Compound  Space group  Theory  Separation between the STH level and the top of the valence band [eV]  Stabilisation energy of the self-trapped hole relative to the delocalised hole [eV]  Energy level above the VBM of a hole self-trapped on O [eV]
Ra2MoO5 (radium molybdenum oxide)  P1  r2SCAN  1.50  0.69  1.50